## gaseous Ge(SiMe3)Cl3, name: trichloro(trimethylsilyl)germane
ωB97M-V//ωB97X-D3(BJ) results
Cl 3p contribution to the orbital from which the electron is removed in vertical ionisation: 45 %
Si 3p contribution to the orbital from which the electron is removed in vertical ionisation: 19 %
Ge 4p contribution to the orbital from which the electron is removed in vertical ionisation: 11 %
C 2p contribution to the orbital from which the electron is removed in vertical ionisation: 9 %
Ge 4s contribution to the orbital from which the electron is removed in vertical ionisation: 6 %
H 1s contribution to the orbital from which the electron is removed in vertical ionisation: 5 %

## gaseous AlCl3(PMe3), name: trichloro(trimethylphosphine)aluminium
ωB97M-V//ωB97X-D3(BJ) results
Cl 3p contribution to the orbital from which the electron is removed in vertical ionisation: 44 %
P 3p contribution to the orbital from which the electron is removed in vertical ionisation: 34 %
C 2p contribution to the orbital from which the electron is removed in vertical ionisation: 7 %
H 1s contribution to the orbital from which the electron is removed in vertical ionisation: 6 %
P 3s contribution to the orbital from which the electron is removed in vertical ionisation: 5 %
RMS radius of the orbital vacated by vertical ionization: 2.4 Å

## gaseous SiHFCl2, name: dichlorofluorosilane
ωB97M-V//ωB97X-D3(BJ) results
Cl 3p contribution to the orbital from which the electron is removed in vertical ionisation: 98 %
RMS radius of the orbital vacated by vertical ionization: 2.0 Å

## gaseous CuHCl, name: chlorohydridocopper
ωB97M-V//ωB97X-D3(BJ) results
Cl 3p contribution to the orbital from which the electron is removed in vertical ionisation: 91 %
Cu 3d contribution to the orbital from which the electron is removed in vertical ionisation: 8 %
RMS radius of the orbital vacated by vertical ionization: 1.3 Å

## gaseous ZnCl2, name: zinc dichloride
ωB97M-V//ωB97X-D3(BJ) results
Cl 3p contribution to the orbital from which the electron is removed in vertical ionisation: 97 %
RMS radius of the orbital vacated by vertical ionization: 2.3 Å

## gaseous GeCl2(PMe3), name: dichloro(trimethylphosphine)germanium
ωB97M-V//ωB97X-D3(BJ) results
Cl 3p contribution to the orbital from which the electron is removed in vertical ionisation: 29 %
Ge 4p contribution to the orbital from which the electron is removed in vertical ionisation: 26 %
Ge 4s contribution to the orbital from which the electron is removed in vertical ionisation: 22 %
P 3p contribution to the orbital from which the electron is removed in vertical ionisation: 12 %
C 2p contribution to the orbital from which the electron is removed in vertical ionisation: 4 %
RMS radius of the orbital vacated by vertical ionization: 2.1 Å

## gaseous GeCl4(NMe3), name: tetrachloro(trimethylamine)germanium
ωB97M-V//ωB97X-D3(BJ) results
Cl 3p contribution to the orbital from which the electron is removed in vertical ionisation: 99 %
RMS radius of the orbital vacated by vertical ionization: 1.9 Å

## gaseous CHF2Cl, name: chlorodifluoromethane
ωB97M-V//ωB97X-D3(BJ) results
Cl 3p contribution to the orbital from which the electron is removed in vertical ionisation: 90 %
H 1s contribution to the orbital from which the electron is removed in vertical ionisation: 4 %
RMS radius of the orbital vacated by vertical ionization: 1.3 Å

## gaseous YCl3(C2H4), name: trichloro(ethylene)yttrium
ωB97M-V//ωB97X-D3(BJ) results
Cl 3p contribution to the orbital from which the electron is removed in vertical ionisation: 100 %
RMS radius of the orbital vacated by vertical ionization: 2.6 Å

## gaseous TiF2Cl2, name: dichlorodifluorotitanium
ωB97M-V//ωB97X-D3(BJ) results
Cl 3p contribution to the orbital from which the electron is removed in vertical ionisation: 97 %
RMS radius of the orbital vacated by vertical ionization: 2.1 Å

## gaseous GaCl3(thf), name: trichloro(tetrahydrofuran)gallium
ωB97M-V//ωB97X-D3(BJ) results
Cl 3p contribution to the orbital from which the electron is removed in vertical ionisation: 100 %
RMS radius of the orbital vacated by vertical ionization: 2.4 Å

## gaseous SnCl2(NEtMe), name: dichloro(ethylmethylamido)tin
ωB97M-V//ωB97X-D3(BJ) results
Cl 3p contribution to the orbital from which the electron is removed in vertical ionisation: 36 %
Sn 5s contribution to the orbital from which the electron is removed in vertical ionisation: 30 %
Sn 5p contribution to the orbital from which the electron is removed in vertical ionisation: 24 %
N 2p contribution to the orbital from which the electron is removed in vertical ionisation: 5 %
RMS radius of the orbital vacated by vertical ionization: 2.1 Å

## gaseous AlMe2(SiCl3), name: dimethyl(trichlorosilyl)aluminium
ωB97M-V//ωB97X-D3(BJ) results
Cl 3p contribution to the orbital from which the electron is removed in vertical ionisation: 35 %
C 2p contribution to the orbital from which the electron is removed in vertical ionisation: 16 %
Si 3p contribution to the orbital from which the electron is removed in vertical ionisation: 16 %
Al 3p contribution to the orbital from which the electron is removed in vertical ionisation: 14 %
Si 3s contribution to the orbital from which the electron is removed in vertical ionisation: 8 %
hole-orbital weight outside the occupied free-atom shells (vertical ionization): 5 %

## gaseous AlCl3(NMe3), name: trichloro(trimethylamine)aluminium
ωB97M-V//ωB97X-D3(BJ) results
Cl 3p contribution to the orbital from which the electron is removed in vertical ionisation: 99 %
RMS radius of the orbital vacated by vertical ionization: 2.3 Å

## gaseous AlCl3(AsH3), name: (arsine)trichloroaluminium
ωB97M-V//ωB97X-D3(BJ) results
Cl 3p contribution to the orbital from which the electron is removed in vertical ionisation: 59 %
As 4p contribution to the orbital from which the electron is removed in vertical ionisation: 28 %
As 4s contribution to the orbital from which the electron is removed in vertical ionisation: 6 %
H 1s contribution to the orbital from which the electron is removed in vertical ionisation: 5 %
RMS radius of the orbital vacated by vertical ionization: 2.4 Å

## gaseous Zr(SiCl3)Cl3, name: trichloro(trichlorosilyl)zirconium
ωB97M-V//ωB97X-D3(BJ) results
Cl 3p contribution to the orbital from which the electron is removed in vertical ionisation: 43 %
Zr 4d contribution to the orbital from which the electron is removed in vertical ionisation: 22 %
Si 3p contribution to the orbital from which the electron is removed in vertical ionisation: 16 %
Si 3s contribution to the orbital from which the electron is removed in vertical ionisation: 8 %
Zr 5s contribution to the orbital from which the electron is removed in vertical ionisation: 5 %
hole-orbital weight outside the occupied free-atom shells (vertical ionization): 6 %

## gaseous AlCl3, name: aluminium trichloride
ωB97M-V//ωB97X-D3(BJ) results
Cl 3p contribution to the orbital from which the electron is removed in vertical ionisation: 100 %
RMS radius of the orbital vacated by vertical ionization: 2.3 Å

## gaseous NiCl2(NHMe2), name: dichloro(dimethylamine)nickel
ωB97M-V//ωB97X-D3(BJ) results
remark: spin-contaminated
Cl 3p contribution to the orbital from which the electron is removed in vertical ionisation: 38 %
N 2p contribution to the orbital from which the electron is removed in vertical ionisation: 28 %
Ni 3d contribution to the orbital from which the electron is removed in vertical ionisation: 20 %
H 1s contribution to the orbital from which the electron is removed in vertical ionisation: 5 %
RMS radius of the orbital vacated by vertical ionization: 2.1 Å

## gaseous [ZnCl2]2, name: zinc dichloride dimer
ωB97M-V//ωB97X-D3(BJ) results
Cl 3p contribution to the orbital from which the electron is removed in vertical ionisation: 96 %
RMS radius of the orbital vacated by vertical ionization: 1.8 Å

## gaseous NiOCl, name: chlorooxonickel
ωB97M-V//ωB97X-D3(BJ) results
remark: spin-contaminated
Cl 3p contribution to the orbital from which the electron is removed in vertical ionisation: 84 %
Ni 3d contribution to the orbital from which the electron is removed in vertical ionisation: 13 %
RMS radius of the orbital vacated by vertical ionization: 1.4 Å

## gaseous WOCl4(OH2), name: aquatetrachlorooxotungsten
ωB97M-V//ωB97X-D3(BJ) results
Cl 3p contribution to the orbital from which the electron is removed in vertical ionisation: 100 %
RMS radius of the orbital vacated by vertical ionization: 2.3 Å

## gaseous BCl3(OH2), name: aquatrichloroboron
ωB97M-V//ωB97X-D3(BJ) results
Cl 3p contribution to the orbital from which the electron is removed in vertical ionisation: 100 %
RMS radius of the orbital vacated by vertical ionization: 2.1 Å

## gaseous GeFCl3, name: trichlorofluorogermane
ωB97M-V//ωB97X-D3(BJ) results
Cl 3p contribution to the orbital from which the electron is removed in vertical ionisation: 100 %
RMS radius of the orbital vacated by vertical ionization: 2.3 Å

## gaseous InCl3(py), name: trichloro(pyridine)indium
ωB97M-V//ωB97X-D3(BJ) results
Cl 3p contribution to the orbital from which the electron is removed in vertical ionisation: 99 %
RMS radius of the orbital vacated by vertical ionization: 1.9 Å

## gaseous SiCl2(CO), name: carbonyldichlorosilicon
ωB97M-V//ωB97X-D3(BJ) results
Cl 3p contribution to the orbital from which the electron is removed in vertical ionisation: 37 %
Si 3s contribution to the orbital from which the electron is removed in vertical ionisation: 34 %
Si 3p contribution to the orbital from which the electron is removed in vertical ionisation: 24 %
RMS radius of the orbital vacated by vertical ionization: 1.9 Å

## gaseous Ga(GeH3)Cl2, name: dichloro(germyl)gallium
ωB97M-V//ωB97X-D3(BJ) results
Cl 3p contribution to the orbital from which the electron is removed in vertical ionisation: 44 %
Ge 4p contribution to the orbital from which the electron is removed in vertical ionisation: 32 %
H 1s contribution to the orbital from which the electron is removed in vertical ionisation: 8 %
Ga 4s contribution to the orbital from which the electron is removed in vertical ionisation: 5 %
Ga 4p contribution to the orbital from which the electron is removed in vertical ionisation: 4 %
hole-orbital weight outside the occupied free-atom shells (vertical ionization): 5 %

## gaseous GaCl3(py), name: trichloro(pyridine)gallium
ωB97M-V//ωB97X-D3(BJ) results
Cl 3p contribution to the orbital from which the electron is removed in vertical ionisation: 100 %
RMS radius of the orbital vacated by vertical ionization: 2.3 Å

## gaseous BCl3(NMe3), name: trichloro(trimethylamine)boron
ωB97M-V//ωB97X-D3(BJ) results
Cl 3p contribution to the orbital from which the electron is removed in vertical ionisation: 99 %
RMS radius of the orbital vacated by vertical ionization: 2.1 Å

## gaseous AlCl3(PH3), name: trichloro(phosphine)aluminium
ωB97M-V//ωB97X-D3(BJ) results
Cl 3p contribution to the orbital from which the electron is removed in vertical ionisation: 100 %
RMS radius of the orbital vacated by vertical ionization: 2.3 Å

## gaseous C2Cl4, name: tetrachloroethylene
ωB97M-V//ωB97X-D3(BJ) results
Cl 3p contribution to the orbital from which the electron is removed in vertical ionisation: 56 %
C 2p contribution to the orbital from which the electron is removed in vertical ionisation: 40 %
hole-orbital weight outside the occupied free-atom shells (vertical ionization): 5 %
RMS radius of the orbital vacated by vertical ionization: 2.0 Å

## gaseous SnCl2(OH), name: dichloro(hydroxo)tin
ωB97M-V//ωB97X-D3(BJ) results
Cl 3p contribution to the orbital from which the electron is removed in vertical ionisation: 30 %
Sn 5s contribution to the orbital from which the electron is removed in vertical ionisation: 30 %
Sn 5p contribution to the orbital from which the electron is removed in vertical ionisation: 23 %
O 2p contribution to the orbital from which the electron is removed in vertical ionisation: 12 %
hole-orbital weight outside the occupied free-atom shells (vertical ionization): 5 %
RMS radius of the orbital vacated by vertical ionization: 2.0 Å

## gaseous TiCl(OH)3, name: chlorotrihydroxotitanium
ωB97M-V//ωB97X-D3(BJ) results
Cl 3p contribution to the orbital from which the electron is removed in vertical ionisation: 81 %
O 2p contribution to the orbital from which the electron is removed in vertical ionisation: 17 %
RMS radius of the orbital vacated by vertical ionization: 1.6 Å